Calculations on a neutral Ba vacancy (V(Ba)) in trigonal Ba₂Bi₂Se₅ (space group P3̄m1) (36-atom simulation cell, with respect to the elemental phases) with HSE06+D3(BJ) (remark: doubtful: it includes the strain energy of another functional's geometry) yield a defect formation enthalpy ΔH_f of 7.05 eV. With HSE06, we obtain for orthorhombic CaLaSi₂(001) (space group Cmcm) (6.6 Å thick film) a WF of 3.49 eV. Calculations on orthorhombic Y₃Cu₄Ga₄ (space group Immm) with GGA-PBEsol yield a ΔH_f of -0.47 eV/atom. With r²SCAN, we obtain for a neutral Al vacancy (V(Al)) (10-fold site) in tetragonal LaFe₄Al₈ (space group I4/mmm) (calculated in a cell of 26 atoms) a near-Fermi-level density of states (DOS, window half-width ≈ 0.4 eV) of 0.520 states/eV per atom, a spin polarization ratio near the Fermi energy of -39.06 % and a largest atomic spin magnetic moment of 2.454 Bohr magnetons. With r²SCAN, we obtain for monoclinic Pt₅Cu₇(010) (space group C2/m) (4.0 Å thick film) a near-Fermi-level density of states (DOS, window half-width ≈ 0.2 eV) of 0.864 states/eV per atom. With HSE06, we obtain for Cd4HgSeTe4 (space group P1) a computed widest gap in the density of states around E_F of 1.031 eV and a computed electronic gap between occupied and empty levels of 1.031 eV. Calculations on orthorhombic Ni₂VP₃ (space group Pmc2₁) with r²SCAN yield an a of 3.224 Å, a lattice parameter b of 8.721 Å, a cell length c of 5.198 Å, a mass density of 5.937 g/cc, an avg. NN distance r_NN of 2.266 Å and a minimum interatomic distance of 2.200 Å. With MS-PBEl, we obtain for monoclinic TiNbSi₄ (space group C2/m) a near-Fermi-level density of states (DOS, window half-width ≈ 0.4 eV) of 0.391 states/eV per atom.